Calculated properties

With r2SCAN+rVV10, we obtain for Ca-doped m-HfO2 (space group P21/c), 3.12 cat.% Ca, with 1.56% compensating and 1.56% uncompensated vacancies on the O sites (stress-free, one quasi-random Hf31CaO62 cell) a mass density of 9.916 g/cc and an effective frequency of the polar lattice vibrations of 345 cm^-1.

With DFT (PBEsol), we obtain for randomly placed Ti atoms on Ru sites in Ru (P63/mmc) (6.2 per 100 lattice sites) a ρ of 12.2 g/cc and a volume change relative to the perfect crystal with the same number of lattice sites (uncertainty at least 0.5 percentage points) of 0.8 %.

With rev-vdW-DF2, we obtain for solid Lu(C9H15O2)3(bipy) (C9H15O2 has SMILES CC(C)C(=O)C=C([O-])C(C)C) (molecular crystal, space group P-1, 4 formula units per primitive cell, hypothetical packing copied from the Er analogue) a ρ of 1.430 g/cc.

Calculations on silver atoms randomly occupying molybdenum lattice sites in Mo (Im-3m) (3.0 per 100 lattice sites) with DFT (PBEsol) yield a ρ of 10.5 g/cc and a volume change relative to the perfect crystal with the same number of lattice sites (uncertainty at least 0.5 percentage points) of 0.2 %.

Calculations on germanium atoms randomly occupying aluminum lattice sites in Al (Fm-3m) (5.8 per 100 lattice sites) with DFT (PBEsol) yield a ρ of 3.02 g/cc and a volume change relative to the perfect crystal with the same number of lattice sites (uncertainty at least 0.5 percentage points) of 0.6 %.

With DFT (PBEsol), we obtain for randomly distributed O interstitials in Al3Ni2 (P-3m1) (12.0 per 100 lattice sites, begun near sites of Ni, with those atoms pushed between the sites instead) (remark: not fully relaxed) a ρ of 4.99 g/cc and a volume change relative to the perfect crystal with the same number of lattice sites (uncertainty at least 0.5 percentage points) of 2.7 %.

With DFT (PBEsol), we obtain for zinc atoms randomly occupying aluminum lattice sites in AlNi (Pm-3m) (6.1 per 100 lattice sites, or 12% of the Al sites) a ρ of 6.42 g/cc and a volume change relative to the perfect crystal with the same number of lattice sites (uncertainty at least 0.5 percentage points) of 0.1 %.

With r2SCAN+rVV10, we obtain for tetragonal (P42/nmc) HfO2 with Y on 12.5% of the cation sites and compensating vacancies on 3.12% of the O sites (clamped to the polar phase's (001) plane at +2% biaxial strain, in its own lowest orientation, one quasi-random Hf28Y4O62 cell) (remark: the tetragonal cell is distorted, and is tetragonal only on average) a mass density of 9.420 g/cc and an effective frequency of the polar lattice vibrations of 278 cm^-1.

With rev-vdW-DF2, we obtain for solid Fe(C5H4Cl)(C5H5) (C5H4Cl has SMILES Clc1cc[cH-]c1) (molecular crystal, space group P21/c, 8 formula units per primitive cell, an ordered model of a disordered crystal) a ρ of 1.725 g/cc and a lattice constant along the unique axis of 11.227 Å.

With r2SCAN+rVV10, we obtain for scandium and tungsten co-doped tetragonal-phase Hf0.5Zr0.5O2 (P42/nmc), at 12.5% and 6.25% of cation sites, respectively (stress-free, one quasi-random Hf13Zr13Sc4W2O64 cell) (remark: the tetragonal cell is distorted, and is tetragonal only on average) a mass density of 7.855 g/cc and an effective frequency of the polar lattice vibrations of 206 cm^-1.

Calculations on solid Ga2(C12H26N2O2)2(Me)2 (C12H26N2O2 has SMILES CN(C)CCN(CC(C)(C)[O-])CC(C)(C)[O-]) (molecular crystal, space group P21/c, 2 formula units per primitive cell, hypothetical packing copied from the Al analogue) with rev-vdW-DF2 yield a ρ of 1.341 g/cc and a lattice constant along the unique axis of 15.145 Å.

With rev-vdW-DF2, we obtain for solid Bi2(Et)4Te (molecular crystal, space group P43212, 4 formula units per primitive cell) a ρ of 3.121 g/cc, a lattice constant a of 9.960 Å, a lattice constant c of 14.197 Å and a lowest optical phonon frequency at Γ of 19 cm^-1.

Calculations on polar orthorhombic (Pca21) ZrO2 with Se on 3.12% of the anion sites (stress-free, Zr32O62Se2 cell) with r2SCAN+rVV10 yield a mass density of 6.101 g/cc and an effective frequency of the polar lattice vibrations of 285 cm^-1.